Crystal; Symmetry; Case; Theory; Remark; Result
SrCaGe; P31m; Na substituting for Sr, 1 in 9; r2SCAN+rVV10; -; substitutional energy 1.16 eV
AgCuHgSiSe4; I-4; Bi substituting for Hg, 1 in 4; r2SCAN+D3(BJ); doubtful: the moment doesn't fit the electron count, so bands are partly filled on this k-mesh; "total spin moment m_s of the cell 0.555 μ_B; largest atomic spin magnetic moment 0.196 μ_B"
WTiSi2C4(11-20) surface; P3m1; 6.3 Å thick film; HSE12s; -; ionization potential (IP) 4.47 eV
NbW3S3Se5; Pm; N dopant on a S site (site 2 of 3), 1 of 6 replaced; GFN1-xTB (tight binding); -; density of states within about 0.4 eV of the Fermi energy 0.438 states/eV per atom
Ca2TaIr4Ga3; C222; Hg dopant on a Ga site (4-fold site), 1 of 9 replaced; r²SCAN; -; density of states within about 0.4 eV of the Fermi energy 0.474 states/eV per atom
Mg2Zn2Se3Te; Cm; (010) surface, 10.4 Å film; MACE-MPA-0 (machine-learned potential); -; specific surface energy 0.33 J/m^2
CaZrO3; R-3; -; PBEsol; doubtful; direction-averaged hole mass m_h (harmonic mean) 2.421 m_e
In3AlP3Sb; Pm; neutral Al on the Sb site, 32-atom cell, chemical potentials of the pure elements; r²SCAN; -; formation energy E_f 1.72 eV
Ga4As3Bi; C2; Ge dopant on an As site (site 1 of 2), 1 of 18 replaced; HSE06; -; theoretical electronic gap between occupied and empty levels 0.000 eV
ZrMo2O8; P-3m1; Pd dopant on a Mo site, dopant: Pd, 16.7%; HSE03; -; "theoretical max. energy gap near E_F 2.221 eV; theoretical electronic gap between occupied and empty levels 2.221 eV"
Hf2STe3; Pm; -; r2SCAN+D3(BJ); -; density of states within about 0.4 eV of the Fermi energy 0.148 states/eV per atom
SrCaU2O8; P2/m; -; PBEsol; -; "polycrystalline shear modulus in the Voigt-Reuss-Hill approximation 63.09 GPa; E_Hill 166.0 GPa; Γ-point frequency of the computational cell's topmost phonon branch 688.5 cm-1; mixing energy relative to SrUO4 and CaUO4 in the R-3m structure 5.460 meV/atom; VRH Poisson's ratio 0.316; longitudinal sound velocity v_l (polycrystalline) 5.489 km s⁻¹"
antifluorite Na2Se; Fm-3m; P dopant on a Se site, 1 of 8 replaced; DD-r2SCANH; doubtful: the k-mesh, or the interpolation on it, may be too coarse; "theoretical max. energy gap near E_F 1.573 eV; theoretical electronic gap between occupied and empty levels 1.573 eV"
Mg2SeTe; I-42d; (110) surface, 13.1 Å film; optB86b-vdW; doubtful: it includes the strain energy of another functional's geometry; specific surface energy 0.53 J/m^2
KIrS2; P-3m1; (11-20) surface, 3.7 Å film; HSE12+SOC; -; electron affinity (EA) 2.70 eV
CaV2O6; C2/m; Cr substituting for V, 8.33% Cr; r²SCAN; -; "total spin moment m_s of the cell 1 μ_B; largest atomic spin magnetic moment 0.823 μ_B"
Mg3Pd4Al2(11-20) surface; P-3m1; 8.7 Å thick film; HSE06; -; workfunction 4.20 eV
CaY8; I4/mmm; (110) surface, 15.0 Å film; r²SCAN; -; "nearest-neighbor distance averaged over all atoms 3.477 angstrom; separation of the film's two opposite outermost atomic planes 12.61 angstrom; minimum atomic pair distance r_min 3.402 angstrom"
MoWTe4; Pmn2_1; -; HSE06+D3(BJ); -; formation energy from the elements -0.23 eV/atom
Y3GaSi3(010) surface; Imm2; 10.4 Å thick film; HSE06; doubtful: it includes the strain energy of another functional's geometry; specific surface energy 1.60 J/m^2
Ti2CoNiSi2; Pmc2_1; -; LDA; doubtful: it includes the strain energy of another functional's geometry; mixing energy relative to TiCoSi and TiNiSi in the Pnma structure 7.791 meV/atom
HfNb2P(010) surface; Cmcm; 4.9 Å thick film; r²SCAN; -; "nearest-neighbor distance averaged over all atoms 2.580 angstrom; separation of the film's two opposite outermost atomic planes 3.622 angstrom; minimum atomic pair distance r_min 2.557 angstrom"
Ag2AlTeSe4; P1; Si substituting for Al, 1 in 4; PBEsol; -; density of states within about 0.4 eV of the Fermi energy 0.348 states/eV per atom
TiTa2Ge6; -; (001) slab, film thickness ca. 14 Å, {0001} surface in the underlying hexagonal setting, Nb substitution at the outermost Ta positions; r²SCAN; -; density of states within about 0.2 eV of the Fermi energy 0.647 states/eV per atom
Ti2Co4GaAl; P4/mmm; Hg dopant on an Al site, 1 of 4 replaced; BEEF-vdW; -; "density of states within about 0.4 eV of the Fermi energy 0.547 states/eV per atom; DOS spin polarization near E_F 49.22 %; total spin moment m_s of the cell 7.041 μ_B; largest atomic spin magnetic moment 0.583 μ_B"
Fe3Al2; Fdd2; (100) surface, 4.3 Å film; HISS; doubtful: the cell's symmetry or starting geometry may have kept it from a lower structure; "density of states within about 0.2 eV of the Fermi energy 0.228 states/eV per atom; DOS spin polarization near E_F -4.38 %; largest atomic spin magnetic moment 3.021 μ_B"
Cd4HgZnTe6; R3; -; DD-r2SCANH; -; "theoretical max. energy gap near E_F 1.495 eV; theoretical electronic gap between occupied and empty levels 1.495 eV"
NbTi2Si2C5; P3m1; neutral Nb self-interstitial, 30-atom cell, chemical potentials of the pure elements; SevenNet-0 (machine-learned potential); doubtful: the cells may differ in a second way, such as a distortion that only some of them made, so their differences needn't come from the stated change; formation energy E_f -1.78 eV
CaV2O5; Pmmn; Ta dopant on a vanadium site, 1 of 8 replaced; HSE06; doubtful: the moment doesn't fit the electron count, so bands are partly filled on this k-mesh; "theoretical max. energy gap near E_F 2.186 eV; theoretical electronic gap between occupied and empty levels 0.000 eV; total spin moment m_s of the cell 1 μ_B; largest atomic spin magnetic moment 1.031 μ_B"
GaAl4PAs4(100) surface; Imm2; 8.0 Å thick film; PBEsol; -; specific surface energy 0.81 J/m^2
Cs2TlRuF6(110) surface; Fm-3m; 9.8 Å thick film; r²SCAN; -; largest atomic spin magnetic moment 0.714 μ_B
Mg7ReP4N12; P1; intermediate pair; HSE06; -; "theoretical max. energy gap near E_F 2.052 eV; theoretical electronic gap between occupied and empty levels 2.052 eV"